DFT results

[r2SCAN] Sc₃SbBi₂ (P3̄m1), using the Y₃SbBi₂ cell parameters: density of states within about 0.2 eV of the Fermi level = 0.155 states/eV per atom
[GAM] AgAuSn (F4̄3m): density of states within about 0.2 eV of the Fermi level = 0.416 states/eV per atom, mean Fermi velocity = 9.711 10⁵ m/s, Drude plasma energy (mean over directions) = 6.471 eV, resistivity times mean free path, ρλ (mean over directions) = 11.78 10⁻¹⁶ Ω m²
[r2SCAN] Mg2VTaN4 (P2/m), on the lattice of Mg2TiTaN4: density of states within about 0.2 eV of the Fermi level = 0.249 states/eV per atom, spin polarisation near the Fermi level = 73.31 %, largest spin moment on one atom = 1.464 μB
[r2SCAN] manganese aluminum (Pm3̄m), +1.6% biaxial (110) strain at constant perpendicular cell length: density of states within about 0.2 eV of the Fermi level = 0.501 states/eV per atom, mean Fermi velocity = 5.509 10⁵ m/s, spin polarisation near the Fermi level = -45.62 %, largest spin moment on one atom = 3.479 μB, energy relative to the unstrained cell = 6.229 meV/atom, mean in-plane stress, positive in tension = 4.377 GPa [experiment: unstrained MnAl (τ, P4/mmm): ordered moment 1.94 μB (for Mn)]
[r2SCAN] nickel germanide (P4/nmm), using the NiSi cell parameters: density of states within about 0.2 eV of the Fermi level = 0.260 states/eV per atom, mean Fermi velocity = 6.769 10⁵ m/s
[LDA] AuInTe4 (C2/m): density of states within about 0.2 eV of the Fermi level = 0.529 states/eV per atom
[WC] ordered Sn₀.₂₅Ge₀.₁₂₅Si₀.₆₂₅ (P3m1), -1.6% equibiaxial strain in (0001) (remark: doubtful: the average over energy may be far from the value at the Fermi level itself, and can even change the other way): density of states within about 0.2 eV of the Fermi level = 0.110 states/eV per atom
[HSE06] In₄N₃P (P3m1): density of states within about 0.2 eV of the Fermi level = 0.072 states/eV per atom
[PBEsol] La₃ZnSn₂ (P4/mmm): density of states within about 0.2 eV of the Fermi level = 0.943 states/eV per atom, shear modulus (Hill average) = 19.10 GPa, Young's modulus (Hill average) = 51.26 GPa, elastic constant C11 = 62.02 GPa, elastic constant C12 = 41.91 GPa, elastic constant C13 = 55.28 GPa
[HISS] ScAu₅ (P6̄2m) (remark: doubtful: the average over energy may be far from the value at the Fermi level itself, and can even change the other way): density of states within about 0.2 eV of the Fermi level = 0.392 states/eV per atom
[HSE06] LaNiZnSi (R3m), on the lattice of LaNiZnAl: density of states within about 0.2 eV of the Fermi level = 0.554 states/eV per atom, mean Fermi velocity = 4.699 10⁵ m/s
[LDA] Lu₂PdAg (P4/mmm) (remark: doubtful): density of states within about 0.2 eV of the Fermi level = 0.579 states/eV per atom, mean Fermi velocity = 6.474 10⁵ m/s
[rSCAN] AuInPd₂ (P4/mmm): density of states within about 0.2 eV of the Fermi level = 0.281 states/eV per atom
[HSE06] MgHfNi₂ (Fm3̄m): density of states within about 0.2 eV of the Fermi level = 0.499 states/eV per atom, mean Fermi velocity = 6.829 10⁵ m/s, shear modulus (Hill average) = 53.21 GPa, Young's modulus (Hill average) = 140.8 GPa, elastic constant C11 = 185.7 GPa, elastic constant C12 = 105.6 GPa
[PBEsol] ZrRuNiAl (F4̄3m): density of states within about 0.2 eV of the Fermi level = 0.681 states/eV per atom, mean Fermi velocity = 3.796 10⁵ m/s, shear modulus (Hill average) = 47.83 GPa, Young's modulus (Hill average) = 132.1 GPa, elastic constant C11 = 213.3 GPa, elastic constant C12 = 170.5 GPa
[MS-PBEl] WCo₃Al₂ (P4/mmm), +1.5% biaxial (001) strain at constant perpendicular cell length: density of states within about 0.2 eV of the Fermi level = 0.424 states/eV per atom, energy relative to the unstrained cell = 8.670 meV/atom, mean in-plane stress, positive in tension = 7.713 GPa
[LAK] lutetium monosilicide (Cmcm): density of states within about 0.2 eV of the Fermi level = 0.396 states/eV per atom, mean Fermi velocity = 5.645 10⁵ m/s
[HSE06] titanium monosilicide (Cmcm): density of states within about 0.2 eV of the Fermi level = 0.261 states/eV per atom, mean Fermi velocity = 3.797 10⁵ m/s
[TM] 211 MAX phase vanadium aluminum carbide, -1% equibiaxial strain in (112̄0): density of states within about 0.2 eV of the Fermi level = 0.541 states/eV per atom, energy relative to the unstrained cell = 2.942 meV/atom, mean in-plane stress, positive in tension = -4.046 GPa
[r2SCAN] ordered Hf₁.₅Ti₀.₅Pd (P4mm), -2.4% biaxial (001) strain at constant perpendicular cell length: density of states within about 0.2 eV of the Fermi level = 0.614 states/eV per atom, energy relative to the unstrained cell = 22.28 meV/atom, mean in-plane stress, positive in tension = -8.535 GPa
[LDA] Zr₃SSeTe₄ (P3m1), -1% equibiaxial strain in (0001): density of states within about 0.2 eV of the Fermi level = 0.328 states/eV per atom, energy relative to the unstrained cell = 1.976 meV/atom, mean in-plane stress, positive in tension = -1.116 GPa
[r2SCAN] Gd₃NiAg₂ (P4/mmm): density of states within about 0.2 eV of the Fermi level = 0.819 states/eV per atom, spin polarisation near the Fermi level = 7.58 %, shear modulus (Hill average) = 23.30 GPa, Young's modulus (Hill average) = 63.07 GPa, elastic constant C11 = 101.8 GPa, elastic constant C12 = 53.58 GPa
[LDA] Ir₂NiSi₆ (P3̄m1): density of states within about 0.2 eV of the Fermi level = 0.240 states/eV per atom
[MS-PBEl] MnIr₈ (I4/mmm): density of states within about 0.2 eV of the Fermi level = 0.862 states/eV per atom, spin polarisation near the Fermi level = -0.63 %, largest spin moment on one atom = 2.996 μB
[GAM] Zr₂SSe₂Te (Cm): density of states within about 0.2 eV of the Fermi level = 0.093 states/eV per atom
[PBEsol] Rh₅Sb₃ (Cmmm): density of states within about 0.2 eV of the Fermi level = 0.877 states/eV per atom, shear modulus (Hill average) = 32.82 GPa, Young's modulus (Hill average) = 92.93 GPa, Poisson's ratio (Hill average) = 0.416, longitudinal speed of sound in a polycrystal = 4.480 km/s, transverse speed of sound in a polycrystal = 1.701 km/s
[WC] Ta₂Nb₂GeSi (P4mm): density of states within about 0.2 eV of the Fermi level = 0.508 states/eV per atom
[v2-sregTM] Cu2Au2Ag (C2/c): density of states within about 0.2 eV of the Fermi level = 0.272 states/eV per atom
[LDA] TiRuRhMg (F-43m): density of states within about 0.2 eV of the Fermi level = 0.624 states/eV per atom, mean Fermi velocity = 4.721 10⁵ m/s
[r2SCAN] VAu (P4/nmm): density of states within about 0.2 eV of the Fermi level = 0.615 states/eV per atom, spin polarisation near the Fermi level = 24.11 %, largest spin moment on one atom = 0.844 μB, Drude plasma energy (mean over directions) = 4.336 eV, Drude plasma energy (in the basal plane) = 4.862 eV, Drude plasma energy (along c) = 3.021 eV
[LDA] Zr₃InB (Pm3̄m): density of states within about 0.2 eV of the Fermi level = 0.618 states/eV per atom
[HSE06] Sc₄Ir₂Au (R3̄m): density of states within about 0.2 eV of the Fermi level = 0.403 states/eV per atom